We ran r²SCAN with half a core hole on the O atom (of those within 4 Å) whose 1s level changes most at an O vacancy (charge +2) in amorphous In-Ga-O with In:Ga = 1:5 (remark: such values missed their lab check; a learned potential made the glass; some sites aren't minima in HSE06; most sites include a lasting rearrangement of the glass) and found that its mean O K-edge leading-edge position at 0.25 Mb for the 4 sites with 2 In and 2 Ga in the first coordination shell (1 eV broadening, calibrated to the experimental ZnO peak position) is 532.43 eV, its mean O K-edge leading-edge position at 0.25 Mb for the 6 sites with 1 In and 2 Ga in the first coordination shell (1 eV broadening, calibrated to the experimental ZnO peak position) is 532.22 eV, its normalized first moment of the O K-edge absorption spectrum over 528–548 eV (1 eV broadening, calibrated to the measured ZnO peak, 38-site average) is 539.00 eV, its center of gravity of the O K-edge absorption spectrum between 528 and 548 eV (broadened by 1 eV, calibrated against the measured peak of ZnO, lowest of 38 sites) is 538.23 eV, its center of gravity of the O K-edge absorption spectrum between 528 and 548 eV (broadened by 1 eV, calibrated against the measured peak of ZnO, highest of 38 sites) is 539.57 eV and its site-to-site scatter of the normalized first moment of the O K-edge absorption spectrum (1σ, 38 sites) is 0.29 eV. We ran r²SCAN with half a core hole on an O atom (neighbours Zn at 1.89 Å (which has 4 O), Zn at 2.04 Å (5 O), Zn at 2.09 Å (4 O), Zn at 2.10 Å (4 O)) in amorphous multicomponent oxide with In, Ga and Zn cations in a mole ratio of 1:1:2 (sample 6, generated by quenching, no defect introduced, smeared by 1 eV, energy axis anchored to the peak position measured for ZnO) (remark: such values missed their lab check; a learned potential made the glass) and found that its oxygen K-edge photoabsorption onset (defined by σ reaching 0.25 Mb) is 531.95 eV, its normalized first moment of the O K-edge XAS spectrum over 528–548 eV is 538.47 eV, its location of the 1st of 2 maxima in the O K-edge absorption cross-section is 535.4 eV and its photon energy of O K-edge absorption peak 2 of 2 is 547.1 eV. We ran r²SCAN with a full core hole on an O atom (neighbours In at 2.15 Å (which has 5 O), In at 2.15 Å (5 O), In at 2.16 Å (5 O), In at 2.26 Å (6 O)) in amorphous multicomponent oxide with In, Ga and Zn cations in a mole ratio of 10:1:1 (sample 5, generated by quenching, no defect introduced, smeared by 1 eV, energy axis anchored to the peak position measured for ZnO) (remark: such values missed their lab check; a learned potential made the glass) and found that its oxygen K-edge photoabsorption onset (defined by σ reaching 0.25 Mb) is 531.82 eV, its normalized first moment of the O K-edge XAS spectrum over 528–548 eV is 538.25 eV, its location of the 1st of 2 maxima in the O K-edge absorption cross-section is 533.8 eV and its photon energy of O K-edge absorption peak 2 of 2 is 538.6 eV. We ran LAK with a full core hole on r²SCAN geometries on an O atom (neighbours Ga at 1.91 Å (which has 5 O), In at 2.04 Å (5 O), In at 2.07 Å (5 O); 3.92 Å from the defect) at an O vacancy (charge +2; the missing O was bonded to 3 In and 1 Ga; nearest metals Ga at 1.8 Å, In at 2.1 Å, In at 2.1 Å, In at 2.6 Å and Ga at 3.8 Å) in amorphous In-Ga-O with In:Ga = 2:1 (broadening of 1 eV, energy axis shifted so the ZnO peak matches experiment) (remark: such values missed their lab check; a learned potential made the glass; includes a lasting rearrangement of the glass) and found that its oxygen K-edge photoabsorption onset (defined by σ reaching 0.25 Mb) is 531.63 eV, its normalized first moment of the O K-edge XAS spectrum over 528–548 eV is 538.51 eV, its location of the 1st of 4 maxima in the O K-edge absorption cross-section is 534.0 eV, its photon energy of O K-edge absorption peak 2 of 4 is 537.0 eV, its oxygen K-edge NEXAFS peak position (3rd peak out of 4) is 539.9 eV and its O K-edge XAS peak position (4th of 4 peaks) is 544.2 eV. We ran r²SCAN with a full core hole on an O atom (neighbours Ga at 1.89 Å (which has 5 O), Ga at 2.00 Å (5 O), In at 2.18 Å (7 O), In at 2.29 Å (6 O)) in amorphous In-Ga oxide (In:Ga = 1:1) (defect-free, quenched sample 8, 1 eV broadening, energy scale calibrated to ZnO's measured peak) (remark: such values missed their lab check; a learned potential made the glass) and found that its oxygen K-edge photoabsorption onset (defined by σ reaching 0.25 Mb) is 532.36 eV, its normalized first moment of the O K-edge XAS spectrum over 528–548 eV is 539.03 eV, its location of the 1st of 3 maxima in the O K-edge absorption cross-section is 534.3 eV, its photon energy of O K-edge absorption peak 2 of 3 is 539.2 eV and its oxygen K-edge NEXAFS peak position (3rd peak out of 3) is 543.6 eV. When an O atom (neighbours In at 2.18 Å (which has 6 O), In at 2.18 Å (6 O), In at 2.39 Å (6 O), In at 2.50 Å (6 O)) in amorphous In-Zn-O with In:Zn = 5:1 (sample 2, generated by quenching, no defect introduced, smeared by 1 eV, energy axis anchored to the peak position measured for ZnO) is calculated with r²SCAN with half a core hole (remark: such values missed their lab check; a learned potential made the glass), the oxygen K-edge photoabsorption onset (defined by σ reaching 0.25 Mb) is 531.03 eV, the normalized first moment of the O K-edge XAS spectrum over 528–548 eV is 537.62 eV, the location of the 1st of 3 maxima in the O K-edge absorption cross-section is 533.5 eV, the photon energy of O K-edge absorption peak 2 of 3 is 536.1 eV and the oxygen K-edge NEXAFS peak position (3rd peak out of 3) is 539.1 eV. When an O atom (neighbours Zn at 2.01 Å (which has 4 O), Zn at 2.01 Å (5 O), In at 2.09 Å (5 O), Zn at 2.10 Å (4 O)) in amorphous In-Zn oxide (In:Zn = 1:3) (defect-free, quenched sample 6, 1 eV broadening, energy scale calibrated to ZnO's measured peak) is calculated with r²SCAN with half a core hole (remark: such values missed their lab check; a learned potential made the glass), the oxygen K-edge photoabsorption onset (defined by σ reaching 0.25 Mb) is 531.34 eV, the normalized first moment of the O K-edge XAS spectrum over 528–548 eV is 538.75 eV, the location of the 1st of 4 maxima in the O K-edge absorption cross-section is 534.9 eV, the photon energy of O K-edge absorption peak 2 of 4 is 536.7 eV, the oxygen K-edge NEXAFS peak position (3rd peak out of 4) is 542.1 eV and the O K-edge XAS peak position (4th of 4 peaks) is 546.6 eV. We ran LAK with a full core hole on r²SCAN geometries on an O atom (neighbours Ga at 1.82 Å (which has 4 O), In at 2.13 Å (6 O), In at 2.19 Å (6 O); 3.36 Å from the defect) at an O vacancy (charge +2; the missing O was bonded to 1 In and 2 Ga; nearest metals In at 2.3 Å, Ga at 2.3 Å, Ga at 2.4 Å, In at 2.9 Å and In at 3.4 Å) in amorphous multicomponent oxide with In, Ga and Zn cations in a mole ratio of 3:2:1 (broadening of 1 eV, energy axis shifted so the ZnO peak matches experiment) (remark: such values missed their lab check; a learned potential made the glass; includes a lasting rearrangement of the glass) and found that its oxygen K-edge photoabsorption onset (defined by σ reaching 0.25 Mb) is 531.85 eV, its normalized first moment of the O K-edge XAS spectrum over 528–548 eV is 538.10 eV, its location of the 1st of 5 maxima in the O K-edge absorption cross-section is 533.8 eV, its photon energy of O K-edge absorption peak 2 of 5 is 536.4 eV, its oxygen K-edge NEXAFS peak position (3rd peak out of 5) is 538.4 eV and its O K-edge XAS peak position (4th of 5 peaks) is 541.7 eV. When an O atom (neighbours Zn at 1.89 Å (which has 4 O), Zn at 1.91 Å (4 O), Zn at 1.92 Å (4 O)) in amorphous Ga-Zn-O with Ga:Zn = 1:5 (sample 6, generated by quenching, no defect introduced, smeared by 1 eV, energy axis anchored to the peak position measured for ZnO) is calculated with LAK with a full core hole on r²SCAN geometries (remark: such values missed their lab check; a learned potential made the glass), the oxygen K-edge photoabsorption onset (defined by σ reaching 0.25 Mb) is 531.52 eV, the normalized first moment of the O K-edge XAS spectrum over 528–548 eV is 538.43 eV, the location of the 1st of 2 maxima in the O K-edge absorption cross-section is 533.7 eV and the photon energy of O K-edge absorption peak 2 of 2 is 544.9 eV. When an O atom (neighbours Zn at 1.91 Å (which has 5 O), Zn at 1.95 Å (5 O), In at 2.19 Å (6 O), In at 2.49 Å (5 O)) in InGaZnO4 in a low-density amorphous state at 5.53 g/cm³ (sample 7, generated by quenching, no defect introduced, smeared by 1 eV, energy axis anchored to the peak position measured for ZnO) is calculated with LAK with a full core hole on r²SCAN geometries (remark: such values missed their lab check; a learned potential made the glass), the oxygen K-edge photoabsorption onset (defined by σ reaching 0.25 Mb) is 531.48 eV, the normalized first moment of the O K-edge XAS spectrum over 528–548 eV is 538.41 eV, the location of the 1st of 5 maxima in the O K-edge absorption cross-section is 532.8 eV, the photon energy of O K-edge absorption peak 2 of 5 is 534.5 eV, the oxygen K-edge NEXAFS peak position (3rd peak out of 5) is 537.3 eV and the O K-edge XAS peak position (4th of 5 peaks) is 541.5 eV. When an O atom (neighbours Ga at 1.86 Å (which has 4 O), Ga at 1.88 Å (4 O), Zn at 2.04 Å (4 O); 3.5 Å from the defect) at an O vacancy (charge 0; the missing O was bonded to 2 Ga and 1 Zn; nearest metals Ga at 1.2 Å, Ga at 1.7 Å, Zn at 2.7 Å, Ga at 3.1 Å and Zn at 3.3 Å) in amorphous Ga-Zn-O with Ga:Zn = 1:1 (broadening of 1 eV, energy axis shifted so the ZnO peak matches experiment) is calculated with r²SCAN with a full core hole (remark: such values missed their lab check; a learned potential made the glass), the oxygen K-edge photoabsorption onset (defined by σ reaching 0.25 Mb) is 532.72 eV, the normalized first moment of the O K-edge XAS spectrum over 528–548 eV is 538.35 eV, the location of the 1st of 3 maxima in the O K-edge absorption cross-section is 534.7 eV, the photon energy of O K-edge absorption peak 2 of 3 is 537.1 eV and the oxygen K-edge NEXAFS peak position (3rd peak out of 3) is 540.9 eV. We ran LAK with a full core hole on r²SCAN geometries on an O atom (neighbours Zn at 1.97 Å (which has 5 O), Ga at 1.97 Å (4 O), In at 2.19 Å (3 O), In at 2.22 Å (6 O); 3.6 Å from the defect) at an O vacancy (charge 0; the missing O was bonded to 3 In; nearest metals In at 1.5 Å, In at 2.3 Å, In at 2.8 Å, In at 3.8 Å and In at 3.9 Å) in amorphous In-Ga-Zn oxide (In:Ga:Zn = 4:1:1) (1 eV broadening, energy scale calibrated to ZnO's measured peak) (remark: such values missed their lab check; a learned potential made the glass; includes a lasting rearrangement of the glass) and found that its oxygen K-edge photoabsorption onset (defined by σ reaching 0.25 Mb) is 532.18 eV, its normalized first moment of the O K-edge XAS spectrum over 528–548 eV is 538.57 eV, its location of the 1st of 3 maxima in the O K-edge absorption cross-section is 534.4 eV, its photon energy of O K-edge absorption peak 2 of 3 is 538.1 eV and its oxygen K-edge NEXAFS peak position (3rd peak out of 3) is 541.9 eV. We ran LAK with a full core hole on r²SCAN geometries on the O atom (of those within 4 Å) whose 1s level changes most at an O vacancy (charge 0) in amorphous In-Ga-Zn oxide (In:Ga:Zn = 3:1:2) (remark: such values missed their lab check; a learned potential made the glass; some sites may ionize in a larger cell; some sites include a lasting rearrangement of the glass) and found that its ⟨E_onset⟩ of the O K edge (mean of 24 sites, σ_abs = 0.25 Mb, broadening 1 eV, aligned to exp. ZnO peak) is 531.53 eV, its minimum O K-edge absorption onset over 24 sites (cross-section threshold 0.25 Mb, 1 eV broadening, calibrated to the measured ZnO peak) is 530.61 eV, its upper end of the range of oxygen K-edge onsets across 24 sites (defined at 0.25 Mb, 1 eV spectral broadening, energy axis calibrated with the measured ZnO peak) is 532.52 eV, its 1σ scatter of the O K-edge XAS onset over 24 sites is 0.50 eV, its mean O K-edge leading-edge position at 0.25 Mb for the 5 sites with 3 In and 1 Zn in the first coordination shell (1 eV broadening, calibrated to the experimental ZnO peak position) is 531.14 eV and its mean O K-edge absorption onset over the 5 sites bonded to 1 In, 1 Ga and 2 Zn (cross-section threshold 0.25 Mb, 1 eV broadening, calibrated to the measured ZnO peak) is 531.69 eV. We ran r²SCAN with a full core hole on an O atom (neighbours Ga at 1.90 Å (which has 4 O), Zn at 2.04 Å (4 O), Zn at 2.19 Å (4 O), In at 2.21 Å (5 O); 2.19 Å from the defect) at an O vacancy (charge 0; the missing O was bonded to 3 In and 1 Zn; nearest metals In at 2.2 Å, In at 2.3 Å, Zn at 2.4 Å, Zn at 3.2 Å and Zn at 3.2 Å) in amorphous In-Ga-Zn oxide (In:Ga:Zn = 2:1:3) (1 eV broadening, energy scale calibrated to ZnO's measured peak) (remark: such values missed their lab check; a learned potential made the glass; it may ionize in a larger cell; includes a lasting rearrangement of the glass) and found that its oxygen K-edge photoabsorption onset (defined by σ reaching 0.25 Mb) is 532.14 eV, its normalized first moment of the O K-edge XAS spectrum over 528–548 eV is 538.37 eV, its location of the 1st of 2 maxima in the O K-edge absorption cross-section is 534.5 eV and its photon energy of O K-edge absorption peak 2 of 2 is 546.7 eV. We ran r²SCAN with half a core hole on an O atom (neighbours Ga at 1.91 Å (which has 4 O), Zn at 1.97 Å (3 O), Zn at 2.15 Å (4 O), In at 2.16 Å (5 O)) in amorphous multicomponent oxide with In, Ga and Zn cations in a mole ratio of 1:3:2 (sample 8, generated by quenching, no defect introduced, smeared by 1 eV, energy axis anchored to the peak position measured for ZnO) (remark: such values missed their lab check; a learned potential made the glass) and found that its oxygen K-edge photoabsorption onset (defined by σ reaching 0.25 Mb) is 532.26 eV, its normalized first moment of the O K-edge XAS spectrum over 528–548 eV is 538.86 eV, its location of the 1st of 2 maxima in the O K-edge absorption cross-section is 535.8 eV and its photon energy of O K-edge absorption peak 2 of 2 is 539.0 eV. We ran r²SCAN with half a core hole on an O atom (of a hydroxyl; neighbours Ga at 1.91 Å (which has 4 O), Zn at 2.02 Å (4 O); H at 0.984 Å; 0.98 Å from the defect) at interstitial H (charge +1; as a hydroxyl; nearest metals Ga at 2.5 Å, Zn at 2.5 Å, Zn at 2.8 Å, Ga at 3.0 Å and Zn at 3.3 Å) in amorphous Ga-Zn-O with Ga:Zn = 1:2 (broadening of 1 eV, energy axis shifted so the ZnO peak matches experiment) (remark: such values missed their lab check; a learned potential made the glass; includes a lasting rearrangement of the glass) and found that its oxygen K-edge photoabsorption onset (defined by σ reaching 0.25 Mb) is 533.97 eV, its normalized first moment of the O K-edge XAS spectrum over 528–548 eV is 540.17 eV, its location of the 1st of 2 maxima in the O K-edge absorption cross-section is 536.2 eV and its photon energy of O K-edge absorption peak 2 of 2 is 539.7 eV. When an O atom (neighbours Zn at 2.05 Å (which has 5 O), Zn at 2.08 Å (4 O), Zn at 2.09 Å (4 O), Zn at 2.11 Å (5 O), Zn at 2.36 Å (6 O)) in amorphous In-Zn oxide (In:Zn = 1:2) (defect-free, quenched sample 3, 1 eV broadening, energy scale calibrated to ZnO's measured peak) is calculated with r²SCAN with half a core hole (remark: such values missed their lab check; a learned potential made the glass), the oxygen K-edge photoabsorption onset (defined by σ reaching 0.25 Mb) is 531.65 eV, the normalized first moment of the O K-edge XAS spectrum over 528–548 eV is 538.39 eV, the location of the 1st of 3 maxima in the O K-edge absorption cross-section is 534.0 eV, the photon energy of O K-edge absorption peak 2 of 3 is 539.8 eV and the oxygen K-edge NEXAFS peak position (3rd peak out of 3) is 546.1 eV. We ran r²SCAN with a full core hole on an O atom (neighbours Ga at 1.81 Å (which has 4 O), Ga at 1.92 Å (6 O), Ga at 1.94 Å (5 O)) in amorphous In-Ga-Zn oxide (In:Ga:Zn = 1:4:1) (defect-free, quenched sample 4, 1 eV broadening, energy scale calibrated to ZnO's measured peak) (remark: such values missed their lab check; a learned potential made the glass) and found that its oxygen K-edge photoabsorption onset (defined by σ reaching 0.25 Mb) is 532.89 eV, its normalized first moment of the O K-edge XAS spectrum over 528–548 eV is 539.03 eV, its location of the 1st of 3 maxima in the O K-edge absorption cross-section is 534.9 eV, its photon energy of O K-edge absorption peak 2 of 3 is 537.5 eV and its oxygen K-edge NEXAFS peak position (3rd peak out of 3) is 541.7 eV. When an O atom (of a hydroxyl; neighbours Ga at 1.87 Å (which has 5 O), In at 2.18 Å (6 O); H at 0.984 Å; 0.98 Å from the defect) at interstitial H (charge +1; as a hydroxyl; nearest metals Ga at 2.5 Å, Ga at 2.6 Å, In at 2.7 Å, Ga at 2.7 Å and In at 2.9 Å) in amorphous In-Ga-O with In:Ga = 1:2 (broadening of 1 eV, energy axis shifted so the ZnO peak matches experiment) is calculated with r²SCAN with half a core hole (remark: such values missed their lab check; a learned potential made the glass; includes a lasting rearrangement of the glass), the oxygen K-edge photoabsorption onset (defined by σ reaching 0.25 Mb) is 533.70 eV, the normalized first moment of the O K-edge XAS spectrum over 528–548 eV is 540.75 eV, the location of the 1st of 3 maxima in the O K-edge absorption cross-section is 536.9 eV, the photon energy of O K-edge absorption peak 2 of 3 is 541.7 eV and the oxygen K-edge NEXAFS peak position (3rd peak out of 3) is 543.5 eV. We ran LAK with a full core hole on r²SCAN geometries on an O atom (neighbours Zn at 2.01 Å (which has 4 O), In at 2.10 Å (4 O), In at 2.23 Å (5 O), In at 2.28 Å (6 O)) in amorphous In-Ga-Zn oxide (In:Ga:Zn = 2:1:2) (defect-free, quenched sample 6, 1 eV broadening, energy scale calibrated to ZnO's measured peak) (remark: such values missed their lab check; a learned potential made the glass) and found that its oxygen K-edge photoabsorption onset (defined by σ reaching 0.25 Mb) is 531.54 eV, its normalized first moment of the O K-edge XAS spectrum over 528–548 eV is 538.36 eV, its location of the 1st of 3 maxima in the O K-edge absorption cross-section is 533.1 eV, its photon energy of O K-edge absorption peak 2 of 3 is 538.8 eV and its oxygen K-edge NEXAFS peak position (3rd peak out of 3) is 544.4 eV. When an O atom (neighbours Zn at 1.98 Å (which has 4 O), In at 2.11 Å (6 O), In at 2.18 Å (6 O), In at 2.19 Å (5 O); 2.28 Å from the defect) at an O vacancy (charge +2; the missing O was bonded to 3 In and 1 Zn; nearest metals In at 2.2 Å, In at 2.4 Å, In at 2.4 Å, Zn at 2.9 Å and Ga at 3.5 Å) in amorphous multicomponent oxide with In, Ga and Zn cations in a mole ratio of 2:1:1 (broadening of 1 eV, energy axis shifted so the ZnO peak matches experiment) is calculated with r²SCAN with half a core hole (remark: such values missed their lab check; a learned potential made the glass; includes a lasting rearrangement of the glass), the oxygen K-edge photoabsorption onset (defined by σ reaching 0.25 Mb) is 531.92 eV, the normalized first moment of the O K-edge XAS spectrum over 528–548 eV is 538.56 eV, the location of the 1st of 2 maxima in the O K-edge absorption cross-section is 533.9 eV and the photon energy of O K-edge absorption peak 2 of 2 is 539.3 eV. When an O atom (neighbours Zn at 1.94 Å (which has 4 O), Zn at 2.06 Å (4 O), In at 2.15 Å (5 O), In at 2.21 Å (5 O)) in amorphous multicomponent oxide with In, Ga and Zn cations in a mole ratio of 4:2:3 (sample 5, generated by quenching, no defect introduced, smeared by 1 eV, energy axis anchored to the peak position measured for ZnO) is calculated with r²SCAN with half a core hole (remark: such values missed their lab check; a learned potential made the glass), the oxygen K-edge photoabsorption onset (defined by σ reaching 0.25 Mb) is 531.29 eV, the normalized first moment of the O K-edge XAS spectrum over 528–548 eV is 538.73 eV, the location of the 1st of 4 maxima in the O K-edge absorption cross-section is 533.5 eV, the photon energy of O K-edge absorption peak 2 of 4 is 535.2 eV, the oxygen K-edge NEXAFS peak position (3rd peak out of 4) is 538.5 eV and the O K-edge XAS peak position (4th of 4 peaks) is 546.1 eV. When an O atom (neighbours Ga at 1.82 Å (which has 4 O), Ga at 1.89 Å (5 O), Ga at 2.00 Å (5 O)) in amorphous Ga-Zn-O with Ga:Zn = 2:1 (sample 4, generated by quenching, no defect introduced, smeared by 1 eV, energy axis anchored to the peak position measured for ZnO) is calculated with r²SCAN with a full core hole (remark: such values missed their lab check; a learned potential made the glass), the oxygen K-edge photoabsorption onset (defined by σ reaching 0.25 Mb) is 532.85 eV, the normalized first moment of the O K-edge XAS spectrum over 528–548 eV is 539.00 eV, the location of the 1st of 3 maxima in the O K-edge absorption cross-section is 534.6 eV, the photon energy of O K-edge absorption peak 2 of 3 is 540.0 eV and the oxygen K-edge NEXAFS peak position (3rd peak out of 3) is 544.7 eV. When an O atom (neighbours Zn at 1.96 Å (which has 4 O), Zn at 2.03 Å (4 O), Zn at 2.03 Å (4 O), In at 2.16 Å (5 O)) in amorphous In-Zn-O with In:Zn = 1:5 (defect-free cell from quench 6, reconstructed into a lower-energy geometry, 1 eV spectral smearing, energy scale anchored to the experimental peak of ZnO) is calculated with r²SCAN with a full core hole (remark: such values missed their lab check; a learned potential made the glass), the oxygen K-edge photoabsorption onset (defined by σ reaching 0.25 Mb) is 531.85 eV, the normalized first moment of the O K-edge XAS spectrum over 528–548 eV is 538.70 eV, the location of the 1st of 4 maxima in the O K-edge absorption cross-section is 533.9 eV, the photon energy of O K-edge absorption peak 2 of 4 is 536.6 eV, the oxygen K-edge NEXAFS peak position (3rd peak out of 4) is 539.1 eV and the O K-edge XAS peak position (4th of 4 peaks) is 543.3 eV. When a hydroxyl's O at interstitial H (charge +1) in amorphous In-Ga oxide (In:Ga = 3:1) is calculated with r²SCAN with half a core hole (remark: such values missed their lab check; a learned potential made the glass; some sites aren't minima in HSE06; some sites include a lasting rearrangement of the glass), the ⟨E_onset⟩ of the O K edge (mean of 33 sites, σ_abs = 0.25 Mb, broadening 1 eV, aligned to exp. ZnO peak) is 533.38 eV, the minimum O K-edge absorption onset over 33 sites (cross-section threshold 0.25 Mb, 1 eV broadening, calibrated to the measured ZnO peak) is 532.54 eV, the upper end of the range of oxygen K-edge onsets across 33 sites (defined at 0.25 Mb, 1 eV spectral broadening, energy axis calibrated with the measured ZnO peak) is 534.58 eV, the 1σ scatter of the O K-edge XAS onset over 33 sites is 0.45 eV, the mean O K-edge leading-edge position at 0.25 Mb for the 9 sites with 2 In and 1 Ga in the first coordination shell (1 eV broadening, calibrated to the experimental ZnO peak position) is 533.61 eV and the ⟨E_onset⟩ of the O K edge (mean of 17 sites coordinated to 3 In, σ_abs = 0.25 Mb, broadening 1 eV, aligned to exp. ZnO peak) is 533.18 eV. We ran LAK with a full core hole on r²SCAN geometries on an O atom (neighbours Ga at 1.90 Å (which has 3 O), Zn at 1.94 Å (4 O), In at 2.13 Å (5 O); 1.94 Å from the defect) at an O vacancy (charge 0; the missing O was bonded to 2 In, 1 Ga and 1 Zn; nearest metals Ga at 1.6 Å, In at 1.7 Å, Zn at 2.1 Å, In at 2.5 Å and In at 3.5 Å) in amorphous multicomponent oxide with In, Ga and Zn cations in a mole ratio of 2:3:1 (broadening of 1 eV, energy axis shifted so the ZnO peak matches experiment) (remark: such values missed their lab check; a learned potential made the glass) and found that its oxygen K-edge photoabsorption onset (defined by σ reaching 0.25 Mb) is 531.37 eV, its normalized first moment of the O K-edge XAS spectrum over 528–548 eV is 538.13 eV, its location of the 1st of 3 maxima in the O K-edge absorption cross-section is 533.0 eV, its photon energy of O K-edge absorption peak 2 of 3 is 535.2 eV and its oxygen K-edge NEXAFS peak position (3rd peak out of 3) is 540.2 eV. We ran r²SCAN with half a core hole on an O atom (neighbours Ga at 1.90 Å (which has 4 O), Zn at 2.01 Å (4 O), In at 2.17 Å (5 O), In at 2.28 Å (6 O)) in amorphous multicomponent oxide with In, Ga and Zn cations in a mole ratio of 3:1:1 (sample 6, generated by quenching, no defect introduced, smeared by 1 eV, energy axis anchored to the peak position measured for ZnO) (remark: such values missed their lab check; a learned potential made the glass) and found that its oxygen K-edge photoabsorption onset (defined by σ reaching 0.25 Mb) is 532.33 eV, its normalized first moment of the O K-edge XAS spectrum over 528–548 eV is 538.85 eV, its location of the 1st of 2 maxima in the O K-edge absorption cross-section is 534.5 eV and its photon energy of O K-edge absorption peak 2 of 2 is 538.0 eV.